crystal  symmetry  case  theory  strain component in the direction normal to (0001) [%]
InGaAl2P4  R3m  (0001) plane strained biaxially by -3%  GGA-PBEsol  1.728
WVS4  P-3m1  +1% biaxial strain in the (0001) plane  PBE+D3(BJ)  -0.368
Hf2P  P-62m  (0001) plane strained biaxially by -3%  r2SCAN meta-GGA  2.574
BeZnO2  P3m1  (0001) plane strained biaxially by -0.75%  GGA-PBE  0.380